First-principles data

crystal & symmetry & functional & remark & ΔH$_{mix}$ relative to Ba$_4$Li$_3$AgAs$_4$ (Imm2) and Sr$_4$Li$_3$AgAs$_4$ (Imm2) [meV per atom] \\
\hline
Ba2Sr2Li3AgAs4 & Imm2 & MS1 & doubtful: it includes the strain energy of another functional's geometry & 7.519 \\